## molybdenum disilicide (#139), vacancy-mediated migration of nickel, at a Si lattice site with a paired Si vacancy, rich limits bounded by the pure elements or by spontaneously forming vacancies, no competing compounds included
RPBE on r2SCAN geometries results
remark: the same calculation in r2SCAN missed its lab check; may not be converged with the cell's size; diffusion in real samples may be far faster
activation energy of diffusion with equilibrium vacancies, Mo-rich: 2.21 eV
activation energy of diffusion with equilibrium vacancies, Si-rich: 2.90 eV

## cobalt disilicide (#225), vacancy-mediated migration of nickel, at a Co lattice site with a paired Co vacancy, rich limits bounded by the pure elements or by spontaneously forming vacancies, no competing compounds included
RPBE on r2SCAN geometries results
remark: the same calculation in r2SCAN missed its lab check; an upper bound; diffusion in real samples may be far faster
activation energy of diffusion with equilibrium vacancies, Co-rich: 4.46 eV
activation energy of diffusion with equilibrium vacancies, Si-rich: 3.22 eV